Within HSE06 hybrid DFT, the P-O pair (P_{Si}–O_{i}) in β-trisilicon tetranitride (#176) (charge 0, spin 1/2, about Cs symmetry, nucleus: Si with 4 N at 1.72 to 1.73 Å, 1.72 Å from the atom with the most spin, mean of 2 alike) (remark: the isotropic part lacks core polarization) is found to have a ²⁹Si a_iso of 32.2 MHz and an anisotropic part b of the silicon-29 hyperfine interaction (where A∥ = a + 2b) of 0.67 MHz.

Zr2InC MAX phase (r²SCAN geometry) was studied in r2SCAN + Boltzmann transport with a constant mean free path (remark: not checked against measurements), where its transverse orbital magnetoresistance Δρ/ρ at Bλ = 100 T nm (averaged over three axes) equals 1.9 %, its transverse orbital magnetoresistance Δρ/ρ at Bλ = 1000 T nm (averaged over three axes) equals 60 %, its longitudinal orbital magnetoresistance Δρ/ρ at Bℓ = 100 T nm, averaged over three axes equals 0.29 % and its longitudinal orbital magnetoresistance Δρ/ρ at Bℓ = 1000 T nm, averaged over three axes equals 5.4 %.

Pb on Si's site in alpha-quartz SiO2 (P3221) (charge 0) was studied in r2SCAN meta-GGA, where its q_Bader(O) averaged over 4 atoms 2.0 Å from the defect center equals -1.33 e, its q_Bader(Si) averaged over 2 atoms 3.2 Å from the defect center equals 3.22 e, its q_Bader(Si) averaged over 2 atoms 3.3 Å from the defect center equals 3.21 e, its QTAIM charge of a single O atom 3.4 Å away from the defect centre equals -1.62 e, its q_Bader(O) averaged over 5 atoms 3.5 Å from the defect center equals -1.62 e and its QTAIM charge of a single O atom 4.0 Å away from the defect centre equals -1.61 e.

Within HSE06 hybrid DFT, a Fe interstitial defect in cubic boron monoarsenide (neutral charge state, spin magnetic moment 2 μB) (remark: from a small supercell, whose images affect the defect strongly) is found to have a Fe–B distance to the 4 nearest B neighbors of 2.10 Å, a k_stretch(Fe–B) for the 4 nearest B atoms of 3.7 eV/Å², a Fe–As distance to the 6 nearest As neighbors of 2.47 Å and a k_stretch(Fe–As) for the 6 nearest As atoms of 4.9 eV/Å².

A Zn atom (with a share of the trapped electrons; neighbours O at 1.96 and 2.01 Å; nearest metal Zn at 2.53 Å; 1.6 Å from the defect) at an O vacancy (charge 0; the missing O was bonded to 4 Zn; nearest metals Zn at 1.5 Å, Zn at 1.6 Å, Zn at 2.3 Å, Zn at 2.4 Å and Zn at 3.6 Å) in a-Ga-Zn-O (cation ratio Ga:Zn = 1:5) was studied in r2SCAN meta-GGA (remark: not checked against measurements; a learned potential made the glass; with the core hole its sign may differ), where its initial-state contribution to the Zn 1s binding energy shift from the average over Zn atoms in the defect-free film equals 1.37 eV and its initial-state Zn 1s core-level binding energy shift relative to the same atom in the defect-free structure equals 0.26 eV.

Within r2SCAN+rVV10, a P4mm BaTiO3(001) slab between two RuO2-terminated SrRuO3(001) electrodes held at the same potential (17 cation planes thick, ending in BaO, at -1% biaxial strain, cubic perovskite SrRuO3 strained to fit the film, abrupt single-domain model, at the interface that the polarization points toward) (remark: not checked against measurements) is found to have a vertical distance between the outermost film cations and the electrode's surface plane of 1.98 Å, a vertical buckling in the electrode's terminating layer at the interface of 0.02 Å, a Q_Bader/A of the electrode's nearer half of -1.90 e/nm², an average Bader charge of the film's outermost O atoms of -1.20 e and a maximum protrusion of film oxygen beyond the film's outermost cations of -0.12 Å.

the breaking of the Si-O bond of Si(OH)2F-OH with H3PO4 as the aqueous etchant (microsolvated by 3 extra waters, 1 mol/L etchant, associative route) was studied in r2SCAN-D4/SMD//B3LYP-D4 (remark: this method missed its lab check; the change with temperature is unreliable), where its log10 of the pseudo-first-order Eyring rate constant per bond in s⁻¹ at 80 °C and 1 mol/L etchant equals 5.6 and its log10 of the pseudo-first-order Eyring rate constant per bond in s⁻¹ at 160 °C and 1 mol/L etchant equals 5.1.

near-interfacial V_O defect containing 2 added F atoms, a-HfO2 on a-In3GaZn2O8 (z = 0.0 Å into amorphous HfO2, with z = 0 at interface 2) was studied in TASK (remark: one site in one model; one charge is only metastable; the glass itself may hold the carrier; the same calculation in HSE06 missed its lab check), where its (+2/0) charge transition level above the VBM of amorphous In3GaZn2O8 equals -0.28 eV.

MgNiGe (Pnma) ((101) top surface, current in that plane and perpendicular to [010], single crystal with fully diffuse surfaces) was studied in r2SCAN + a Boltzmann size-effect model (remark: not checked against measurements; its bulk resistivity comes from a calculation that missed its lab check), where its resistivity at 295 K for a film thickness of 5 nm equals 46.8 uOhm cm, its resistivity at 295 K for a film thickness of 10 nm equals 35.1 uOhm cm and its resistivity at 295 K for a film thickness of 20 nm equals 29.0 uOhm cm.

Within r2SCAN+rVV10, a free-standing (011) film of 8 cation layers cut from polar orthorhombic (Pca21) Hf0.5Zr0.5O2 (polar axis c, Hf and Zr in alternate planes, with 1 × (O replaced by N on the positive face and H⁺ added on the negative face) per 37 Å² cell) (remark: not checked against measurements) is found to have a vertical distance from cation layer 1 to cation layer 2, counted from the surface with positive bound charge of 1.283 Å, a vertical distance from cation layer 2 to cation layer 3, counted from the surface with positive bound charge of 2.007 Å, a vertical distance from cation layer 3 to cation layer 4, counted from the surface with positive bound charge of 1.716 Å, a vertical distance from cation layer 4 to cation layer 5, counted from the surface with positive bound charge of 1.843 Å, a vertical distance from cation layer 5 to cation layer 6, counted from the surface with positive bound charge of 1.736 Å and a vertical distance from cation layer 6 to cation layer 7, counted from the surface with positive bound charge of 1.876 Å.

Within ωB97M-V//ωB97X-D3(BJ), gaseous BCl(NHMe) (name: chloro(methylamido)boron) (remark: not checked against measurements) is found to have an adiabatic electron affinity of 0.78 eV.

gaseous Ni(MeCp)F (name: fluoro(methylcyclopentadienyl)nickel) was studied in r2SCAN-D4//ωB97X-D3(BJ) (remark: the singlet is spin-contaminated, so the true gap is probably about twice this), where its S–T gap E_singlet − E_triplet (without ZPVE) equals 0.41 eV.

Within r2SCAN+rVV10, an N atom (bonded to 2 C and Hf; one of 4 alike) of gaseous tetrakis(dimethylamido)hafnium (Hf(NMe2)4) (molecule in isolation) is found to have a N-C bond length (min) of 1.44 Å, a d_max(N–C) of 1.45 Å and a bonded N–Hf distance of 2.03 Å.

the polar Pca2₁ phase of HfO2 with 6.25 cat.% La and 6.25 cat.% Nb (zero pressure, one Hf28La2Nb2O64 SQS) was studied in r2SCAN+rVV10, where its Born effective charge Z* of La (average) equals 4.34 e, its Born effective charge Z* of Hf (average) equals 5.24 e, its Born effective charge Z* of Nb (average) equals 6.17 e and its Born effective charge Z* of O (average) equals -2.62 e.

A surface Ga atom (bonded to 3 O, and to Cl of the adsorbate; 0.1 Å below the adsorbate-free surface's top heavy atom; one of 2 alike) beside the adsorbed product of the step HfCl4 → HfCl3* + Cl* on bare (010) β-Ga2O3 (adsorbed at an areal density of 0.73/nm²) was studied in HSE06 ΔSCF on r2SCAN+rVV10 geometries (remark: its lab check passed, but had no case like this; the surface is metastable, as it has a lower form; its calibration, in a metal, may not carry over; the product may have lower forms), where its Ga 2p3/2 XPS binding energy referred to the vacuum level of the surface before adsorption and calibrated to a single measured peak equals 1123.88 eV.

The recoil ejection of MgF from the surface of fluorinated MgO(111), with 13.1 bridging F per nm² (kick along the outward normal to the group MgF as a whole with ligands that it shared with its neighbours, which has 3 Mg-O, 2 Mg-F and 2 F-Mg bonds to the surface and whose Mg lies 0.96 Å below the highest atom, 0.91 nm² cell at 0 K, one trajectory after a recoil of 14.01 eV) was studied in r2SCAN molecular dynamics, where its magnetisation integrated within the MgF group's atomic spheres at t = 56 fs equals 0.00 μB, its magnetisation integrated within the MgF group's atomic spheres at t = 68.31 fs equals 0.00 μB, its magnetisation integrated within the MgF group's atomic spheres at t = 80.33 fs equals 0.00 μB, its magnetisation integrated within the MgF group's atomic spheres at t = 95.18 fs equals 0.00 μB and its magnetisation integrated within the MgF group's atomic spheres at t = 113.89 fs equals 0.00 μB.

a single gas-phase pair of neutral I and Bi atoms (lowest electronic state found, head-on collision, vs. center-of-mass energy) was studied in scalar-relativistic r2SCAN (remark: not checked against measurements), where its turning-point distance for a collision energy of 300 eV equals 1.062 Å, its turning-point distance for a collision energy of 1000 eV equals 0.794 Å and its turning-point distance for a collision energy of 3000 eV equals 0.581 Å.

a V_O in a TaN(001)-electrode stack of amorphous Al2O3 (4-fold Al-coordinated site in a-Al2O3, 3.9 Å from the electrode's outermost plane at interface 1, 8.0×10¹³ cm⁻²) was studied in HSE06 hybrid DFT (remark: one site in one model; includes another atom's leaving its site), where its number of electrons the electrode gains from the defect, from Bader analysis equals 0.00 and its shortest Al···Al distance across the vacancy site equals 2.86 Å.

Within transition-state theory on optB88-vdW//r2SCAN+rVV10, the reaction O-H* + Hf(NMe2)4 → O-Hf(NMe2)3* + HNMe2 (Hf(NMe2)4 = tetrakis(dimethylamido)hafnium) at a full inhibitor layer of acetic acid (bound by AcOH + OH* → C2H3O2* + H2O; 5.7 per nm²), less one molecule per cell, on (0001) surface of wurtzite CoO bearing 5.7 bridging OH groups per square nanometre, representing cobalt native oxide (surface cell area 1.40 nm², p = 10 Pa) (remark: not checked against measurements; this method nearly closes the oxide's gap; with estimated vibrations) is found to have an Arrhenius activation energy referenced to the adsorbed state at 250 °C of 1.29 eV, a log10(k/s⁻¹) from the adsorbed state at 250 °C of -4.4, a lg(k_rev/s⁻¹), T = 250 °C of 4.7 and a log10 of the reaction probability per surface collision at 250 °C of -14.4.

initially bare amorphous InGaZnO4, after adsorbing 6.0 HBr per nm² (1.16 nm² cell) was studied in r2SCAN+rVV10 (remark: a rebuilt layer, which a real surface needn't reach; one patch of a glass that a learned potential made), where its E_vac(modified) − E_vac(unmodified), each relative to the potential deep in the slab equals 0.67 eV.

Within r2SCAN with semicore states, an O atom (bonded to 2 Ga and 1 Zn at 1.82 to 1.99 Å) in non-crystalline In–Ga–Zn oxide with [In]:[Ga]:[Zn] = 2:2:1 (quenched structure 7, no defects) (remark: such values missed their lab check; a learned potential made the glass) is found to have a ¹⁷O quadrupolar coupling constant C_Q of 5.10 MHz.

Within optB88-vdW//rev-vdW-DF2, the reaction H2* + Cl* → HCl* + H* on Mo/N-terminated β-Mo2N(001) (remark: the same calculation in rev-vdW-DF2 missed its lab check) is found to have a ΔE‡ from the separately adsorbed reactants of 1.72 eV.

gaseous CrO2(OH)⁻ (triplet, anion of: hydroxodioxochromium) was studied in ωB97X-D3(BJ), where its charge on the Cr atom from Hirshfeld population analysis (HPA) equals 0.50 e, its Hirshfeld charge on each terminal O atom bonded to the central Cr equals -0.55 e, its Hirshfeld charge on the OH ligand equals -0.39 e, its integrated spin density on the Cr atom (Hirshfeld partitioning) equals 2.02, its Hirshfeld atomic spin population of each lone oxygen atom on the central chromium equals -0.05 and its Hirshfeld ρs(OH ligand) equals 0.08.

Mg3In intermetallic (#194) (r²SCAN geometry) was studied in r2SCAN meta-GGA, where its ⟨vF⟩ equals 10.3 ×10⁵ m/s.